{"compound": "orthorhombic USnTe4", "space_group": "Cmc2_1", "method": "r²SCAN+rVV10", "in-plane electron effective mass [m₀]": 3.2, "electron density-of-states effective mass [m₀]": 5.4, "NC (300 K) [per cm³]": 3.2e+20, "ΔE to next CB (same spin) [eV]": 0.00, "energy separation to the opposite-spin conduction band minimum [eV]": 0.65, "hole eff. mass [m₀]": 0.84}
{"compound": "monoclinic Dy5S7", "space_group": "C2/m", "method": "DFT-r2SCAN", "shortest Dy–S distance [Å]": 2.67}
{"compound": "CaEu3V4O12", "space_group": "Pm", "method": "r²SCAN+U", "total magnetic moment per atom [μB per atom]": 0.33}
{"compound": "Mg2ZnSn", "space_group": "P4/mmm", "method": "DFT-r2SCAN", "Drude plasma energy ħΩ_p [eV]": 8.22, "r.m.s. Fermi speed [×10⁵ m/s]": 12.8, "product of electrical resistivity ρ and carrier mean free path λ [×10⁻¹⁶ Ω m²]": 9.72, "lowest Drude plasma frequency [eV]": 7.78, "largest principal value of ωp [eV]": 8.44, "ρλ along the most favorable axis [×10⁻¹⁶ Ω m²]": 9.48}
{"compound": "monoclinic PdAu3In2", "space_group": "C2/m", "method": "DFT-r2SCAN", "formation enthalpy [eV per atom]": -0.23}
{"compound": "orthorhombic LaPd2In5", "space_group": "Immm", "method": "DFT-r2SCAN", "maximum ρλ over the transport axes [×10⁻¹⁶ Ω m²]": 22.7}
{"compound": "triclinic C22H30FeO4", "space_group": "P-1", "method": "r²SCAN+rVV10", "formation enthalpy [eV per atom]": -0.21}
{"compound": "orthorhombic VCrIrPt", "space_group": "Pmmm", "method": "DFT-r2SCAN", "volume-normalized absorption cross section of a small nanosphere in water (400–700 nm) [μm²/μm³]": 7.3, "volume-normalized absorption cross section of a small nanosphere in water (700–1350 nm) [μm²/μm³]": 3.7}